First-principles data

We ran GGA-PBE on Cs2TlI3 in P-3m1 and found that its energy of formation is -1.27 eV per atom.

When V4Os2BeAl in Pm is calculated with r²SCAN, the energy of formation is -0.36 eV per atom.

We ran r²SCAN on BaPtSb in P63/mmc and found that its energy of formation is -1.09 eV per atom.

When PbBO3 in R-3 is calculated with r²SCAN, the energy of formation is -1.87 eV per atom.

When LaCrN2 in Fdd2 is calculated with r²SCAN, the energy of formation is -0.95 eV per atom.

Experiment gives AgSbS2 (phase not stated) a formation enthalpy of -103 kJ/mol (298 K, EMF). When α-AgSbS2 in C2/c is calculated with GGA-PBE, the energy of formation is -0.20 eV per atom.

When spinel LiRh2O4 is calculated with r²SCAN, the energy of formation is -1.23 eV per atom.

We ran r2SCAN+rVV10 on CsPaS3 in Pnma and found that its energy of formation is -1.79 eV per atom.

We ran r²SCAN on Yb2Al3Sn3 in Pmmm and found that its energy of formation is -0.35 eV per atom.

We ran r²SCAN on KAgSe in P4/nmm and found that its energy of formation is -0.80 eV per atom.

We ran GGA-PBE on SrAuGe in Imm2 and found that its energy of formation is -0.70 eV per atom.

When Na5Mg3Mn2Se10 in C2/m is calculated with r²SCAN, the energy of formation is -1.11 eV per atom.

When UMn4P2 in P42/mnm is calculated with r²SCAN, the energy of formation is -0.65 eV per atom.

When LaHoSeS2 in Pnma is calculated with GGA-PBE, the energy of formation is -2.07 eV per atom.

We ran r²SCAN on La2Hf2Ta2N5 in R-3m and found that its energy of formation is -1.30 eV per atom.

When MnPtAl in P63/mmc is calculated with r²SCAN, the energy of formation is -0.83 eV per atom.